- Gd6CoTe2 (P-62m): DFT-r2SCAN highest magnetic moment on any atom 7.45 Bohr magnetons, magnetic polarization J 2.20 T, spin polarization ratio at the Fermi energy (absolute value) 4 %
- tetragonal La₄O₂₄Pb₄Ti₇ (I4/mmm, No. 139): r2SCANh calculated bandgap energy 2.49 eV
- rhombohedral B₂CrO₆Sc (R-3, No. 148), temperature: 300: Boltzmann equation in r2SCAN average relative linewidth ⟨Γ/ω⟩ at 300 K from the r2SCAN phonon Boltzmann equation 0.70 %, off-diagonal share of the lattice thermal conductivity at 300 K from r2SCAN Boltzmann transport 1.29 %
- rhombohedral S₃ScTi (R-3, No. 148): DFT-r2SCAN (remark: the magnetic order is undecided) magnetization M 0.00 Bohr magnetons per atom
- triclinic Bi₂Nb₃NiO₁₃PbTl (P1, No. 1): DFT-r2SCAN volume per atom 14.2 Å³/atom
- trigonal F₄Mg₁₅NO₁₄Ti₂ (P-3m1, No. 164): r2SCAN, for the best-conducting or the mean polarisation first plasmon energy E_p (best-conducting or mean polarisation) 1.27 eV
- rhombohedral Gd₆O₁₂W (R-3, No. 148): r2SCAN, with HSE06's ε∞ low-frequency dielectric constant 23.7
- cation-ordered wurtzite N₄WZn₃: DFT-HSE06 calculated minimum direct energy gap 4.08 eV
- hexagonal HfI₂ (P6₃/mmc, No. 194), carriers: holes: PBEsol, with HSE06's band energies hole mobility μ_h along the most favorable axis, calculated with full matrix elements 6200 cm²/(V s), in-plane hole mobility (basal plane) 6200 cm²/(V s), μ_h along c (tetragonal, trigonal or hexagonal) 3500 cm²/(V s), hole mobility weighted by the density-of-states effective mass to the power 3/2 2400 cm²/(V s), momentum scattering time of holes 1100 fs, abs(S) at n_h = 10¹⁸ cm⁻³ (same model) 340 uV/K
- NdAlO3 (R-3c): r2SCAN+rVV10 E_f -3.66 eV per atom; vs measured: formation enthalpy -1794.1 kJ/mol (perovskite, 298 K)
- Mg2BC (P63/mmc), spin-orbit: if heavy: phonons alone in r2SCAN, at 300 K resistivity due to electron-phonon scattering at 300 K 9.97 uOhm cm, electron MFP at 300 K (r²SCAN, incl. SOC correction if any) 9.5 nm
- zinc-blende BP: Meep, on r2SCAN with the gap of HSE06 extinction ratio of the wire grid at 193 nm 30.2 dB, optical transmission through the wire-grid polarizer (WGP) at 193 nm 35 %
- cubic Al₂CuRh(110) surface (Fm-3m, No. 225): DFT-r2SCAN workfunction 4.81 eV
- trigonal Ga₆GeSe₉Sn₂ (P31m, No. 157): r2SCAN+rVV10 with independent particles and HSE06's gap spread in the absorption edge across light polarizations 0.84 eV, high-frequency dielectric constant ε_∞ in the independent-particle approximation 7.70, theoretical maximum solar cell efficiency for a film 500 nm thick 19.2 %, optical absorption coefficient α at 589 nm 1.33 per μm
- columbite-type NiO₆V₂: r2SCAN+U calculated bandgap energy 2.14 eV
- NaHoSe2 (R-3m): DFT-HSE06 (remark: 4f levels left out) calculated minimum direct energy gap 3.70 eV
- MgHf2N3 (Immm): DFT-r2SCAN minimum ħω_p over polarizations 4.59 eV, ratio of the second-largest to the largest principal plasma energy 0.88, solar absorption efficiency of a flat surface 44 %, visible light transmission (VLT) at 10 nm film thickness 76 %, plasmonic figure of merit −ε′/ε″ at 633 nm 0.00, reflectance at 633 nm 39 %
- KAl2GeAs (P-3m1), temperature: 300: Boltzmann equation in r2SCAN+rVV10 lattice thermal conductivity (κ_xx + κ_yy + κ_zz)/3 at 300 K (r2SCAN, BTE) 6.01 W/mK, lattice thermal conductivity along the least conductive direction at 300 K (dispersion-corrected r2SCAN) 2.37 W/mK, κ_lat anisotropy (most conductive over least conductive direction) at T = 300 K in r2SCAN with a dispersion correction 3.3, average frequency-normalised phonon broadening at 300 K from r2SCAN including dispersion interactions 1.4 %, off-diagonal share of the lattice thermal conductivity at 300 K from r2SCAN Boltzmann transport 2.55 %
- cubic Co₂MgO₄ (Fd-3m, No. 227), temperature: 300: Boltzmann equation in r2SCAN lattice thermal conductivity (κ_xx + κ_yy + κ_zz)/3 at 300 K (r2SCAN, BTE) 64.16 W/mK, lowest principal lattice thermal conductivity at 300 K from the phonon Boltzmann equation with r2SCAN force constants 64.16 W/mK, ratio of maximum to minimum directional lattice thermal conductivity at 300 K from the Boltzmann transport equation with the r2SCAN functional 1.00, average relative linewidth ⟨Γ/ω⟩ at 300 K from the r2SCAN phonon Boltzmann equation 0.39 %, off-diagonal share of the lattice thermal conductivity at 300 K from r2SCAN Boltzmann transport 1.68 %
- tetragonal CdMn₄S₈Zn₃ (P-4, No. 81): DFT-r2SCAN highest magnetic moment on any atom 4.14 Bohr magnetons, magnetic polarization J 0.00 T, energy of the lowest non-ferromagnetic order relative to the ferromagnetic state -109 meV per magnetic atom
- hexagonal IrNaSe₂ (P6₃/mmc, No. 194): r2SCAN+rVV10 magnetization M 0.00 Bohr magnetons per atom
- trigonal CrNaO₆Se₂ (P3, No. 143): r2SCAN+U crystal density 3.94 g/cm³, energy relative to competing phases 67 meV per atom
- Ta3Tc (P4/nmm): DFT-r2SCAN crystal density 15.70 g/cm³, energy relative to competing phases 11 meV per atom, atomization energy per atom 7.86 eV per atom, density of states at the Fermi level 0.56 per eV per atom
- monoclinic Be₂Ge₅N₈ (C2/m, No. 12): Boltzmann equation in the hybrid HSE06 wave-like tunneling fraction of κ_L at 300 K from the Boltzmann transport equation with HSE06 0.53 %, ratio of κ_L along the most conductive direction to that along the least conductive at 300 K (Boltzmann transport, HSE06) 1.50, HSE06 Boltzmann-transport lattice thermal conductivity κ_l along the poorest-conducting direction at 300 K 43.46 W/mK, average fractional linewidth Γ/ω at T = 300 K from the HSE06 phonon BTE 0.30 %, directionally averaged HSE06 κ_L at 300 K 55.2 W/mK